Computed values

tantalum at the Σ9 (221)[1-10] symmetric tilt grain boundary in fcc copper, X_Cu substitutional at the GB, distance to GB plane 0.5 Å, one X atom per 0.77 nm²
functional: r2SCAN
remark: this method missed its lab check
ΔE_seg (bulk Cu substitutional reference, negative = exothermic segregation): 0.22 eV